Computed values

crystal; space group; system; theory; remark; ionisation potential (vacuum level minus highest occupied level) [eV]
GaSb (gallium(III) antimonide); F4̄3m; (110) slab, 19.5 Å thick slab, relaxed (1×1) surface cell, cleaved between planes 2.17 Å apart, both surfaces terminated by Ga and Sb; r2SCAN; may be a surface state; 4.67